Computed values

r²SCAN predicts that a neutral missing C atom in CNNbTi in P4/mmm (32-atom supercell, referenced to the pure elements) (remark: doubtful) has a formation energy E$_{f}$ of 0.65 eV. r2SCAN+rVV10 gives ordered Ge$_{0.5}$Si$_{0.5}$O$_{2}$ (010) in Cmmm (15.3 Å thick layer) (remark: doubtful: it includes the strain energy of another functional's geometry) a surface energy of 1.60 J m⁻². PBEsol gives a neutral Cu interstitial in WSiC2 in P3m1 (36-atom cell) a near-Fermi-level density of states (DOS, window half-width ≈ 0.4 eV) of 0.313 states/eV per atom. PBEsol predicts that Pd on the Ni site in HfNiSi$_{2}$ in Pmn2$_{1}$ (with 25% palladium) has a lattice parameter a of 3.881 angstrom, a unit-cell parameter b of 5.668 angstrom, a unit cell dimension c of 5.148 angstrom, a doped-site bond distance d$_{avg}$, averaged over the 7 nearest neighbours of 2.517 angstrom and a relative change in mean atomic volume of 2.649 %. rev-vdW-DF2 gives Ge on the P site in boron thiophosphate in I222 (16.7% Ge doping, +2.4% biaxial strain in the (001) plane) (remark: doubtful: the moment doesn't fit the electron count, so bands are partly filled on this k-mesh) a total spin moment per cell of 0.530 Bohr magnetons and a largest local spin magnetic moment μ$_{spin}$ of 0.045 Bohr magnetons. LDA predicts that the (10-10) surface of AgLiCl2 in R-3m (5.4 Å film) (remark: doubtful: it includes the strain energy of another functional's geometry) has a surface energy of 0.30 J m⁻². PBE predicts that the (11-20) surface of AuInSe2 in R3m (6.5 Å film) has an ionization potential (IP) of 4.75 eV. As measured, Fe2O3 (R-3c) has a saturation moment per atom of 0.002 μB (α (hematite), in a saturating field, along perpendicular to [111], weak ferromagnetic moment of canted antiferromagnet). LDA predicts that alpha-iron(III) oxide (remark: doubtful: the cells may be in different spin or electronic states, so their differences needn't come from the stated change) has a total magnetic moment per atom of 1.34 μB per atom.